Calculated properties

We ran r2SCAN on CaO2SbU (space group No. 107) and found that its cell volume per atom is 19.8 Å^3/atom.
We ran r2SCAN on Mn5S8 (space group F-43m) and found that its cell volume per atom is 18.9 Å^3/atom.
When Cu2IrPt (space group No. 166) is calculated with r2SCAN, the cell volume per atom is 13.4 Å^3/atom.
We ran r2SCAN on Ca3N4Pa (space group No. 13) and found that its cell volume per atom is 15.2 Å^3/atom.